Calculated properties

Within HSE06, a Se substitutional on O (SeO) in a sheet of LaOAt (1 in 8) is found to have a conduction band minimum below the vacuum level of 2.4 eV.
A freestanding sheet of Ga2TeS was studied in PBEsol (remark: doubtful), where its conduction band minimum below the vacuum level equals 3.9 eV.
Within HISS, a freestanding sheet of monoclinic Bi3SbS2Te4 (Pm, #6) (1 layer) (remark: doubtful) is found to have a conduction band minimum below the vacuum level of 4.4 eV.
A (100) slab of dreyerite (bismuth vanadium tetraoxide) (7.3 Å film) was studied in rev-vdW-DF2, where its conduction band minimum below the vacuum level equals 4.5 eV.